Task: estimate the DFT (r2SCAN) result for the a-Y$_2$O$_3$/4H-SiC insulator-semiconductor interface (remark: a learned potential made the glass).
Answer: gate insulator density ρ$_{ins}$ 5.00 g/cc and optical permittivity of the dielectric 3.81

Q: What does DFT (r2SCAN) give for the a-Ta$_{0.6}$Si$_{0.4}$O$_{2.3}$/4H-SiC insulator-semiconductor interface (remark: a learned potential made the glass)?
A: The gate insulator density ρ$_{ins}$ is 5.04 g/cc and the optical permittivity of the dielectric is 3.12.

Q: What does DFT (r2SCAN) give for the a-Be$_{0.8}$Zr$_{0.2}$O$_{1.2}$/4H-SiC insulator-semiconductor interface (remark: a learned potential made the glass)?
A: The gate insulator density ρ$_{ins}$ is 3.37 g/cc and the optical permittivity of the dielectric is 3.21.

Task: estimate the DFT (r2SCAN) result for the a-Nb$_{0.8}$Sc$_{0.2}$O$_{2.3}$/GaN insulator-semiconductor interface (remark: a learned potential made the glass).
Answer: gate insulator density ρ$_{ins}$ 3.40 g/cc and optical permittivity of the dielectric 3.50

Task: estimate the DFT (r2SCAN) result for the a-Al$_{0.8}$Si$_{0.2}$O$_{1.37}$N$_{0.15}$/GaN insulator-semiconductor interface (remark: a learned potential made the glass).
Answer: gate insulator density ρ$_{ins}$ 2.65 g/cc and optical permittivity of the dielectric 2.60

Task: estimate the DFT (r2SCAN) result for the a-Al$_{0.8}$Hf$_{0.2}$O$_{1.6}$/4H-SiC insulator-semiconductor interface (remark: a learned potential made the glass).
Answer: gate insulator density ρ$_{ins}$ 4.43 g/cc and optical permittivity of the dielectric 2.96

Task: estimate the DFT (r2SCAN) result for the a-Al$_{0.8}$Ge$_{0.2}$O$_{1.6}$/GaN insulator-semiconductor interface (remark: a learned potential made the glass).
Answer: gate insulator density ρ$_{ins}$ 3.21 g/cc and optical permittivity of the dielectric 2.69

Q: What does DFT (r2SCAN) give for the a-AlLuO$_3$/GaN insulator-semiconductor interface (remark: a learned potential made the glass)?
A: The gate insulator density ρ$_{ins}$ is 6.54 g/cc and the optical permittivity of the dielectric is 3.22.

Q: What does DFT (r2SCAN) give for amorphous Al0.6La0.4O1.5 on GaN (remark: a learned potential made the glass)?
A: The gate insulator density ρ$_{ins}$ is 4.47 g/cc and the optical permittivity of the dielectric is 3.27.

Task: estimate the DFT (r2SCAN) result for the a-B$_{0.9}$La$_{0.1}$O$_{1.5}$/GaN insulator-semiconductor interface (remark: a learned potential made the glass).
Answer: gate insulator density ρ$_{ins}$ 2.35 g/cc and optical permittivity of the dielectric 2.28

Task: estimate the DFT (r2SCAN) result for amorphous Hf0.9Sr0.1O1.9 on 4H-SiC (remark: a learned potential made the glass).
Answer: gate insulator density ρ$_{ins}$ 8.56 g/cc and optical permittivity of the dielectric 3.99

Task: estimate the DFT (r2SCAN) result for amorphous Ca0.5La0.5O1.07N0.12 on 4H-SiC (remark: a learned potential made the glass).
Answer: gate insulator density ρ$_{ins}$ 4.38 g/cc and optical permittivity of the dielectric 3.83